First-principles data

At the DFT-r2SCAN level, NbTaMgBa3O9 (space group P3m1) (remark: without LO-TO splitting) shows a top zone-centre optical mode of 802 cm⁻¹. According to DFT-r2SCAN, a dilute Sn solute in Hf3C2N (space group P-3m1) has a Sn solution enthalpy of 3.90 eV, a heat of solution of tin at its solubility limit of 3.90 eV and a volume change per Sn solute atom of 1.9 Å3. According to DFT-r2SCAN, Sr2Rh3Ga9 intermetallic (space group C2/c) has a calculated energy gap of 0.0 eV. According to DFT-r2SCAN, lithium silicide (Li6Si) (space group R-3m) has a theoretical density of 0.99 g/cc, a ΔE vs. competing phases of 23 meV atom⁻¹, a cohesion energy of 2.17 eV/atom and a density of states at the Fermi level of 0.26 per eV per atom.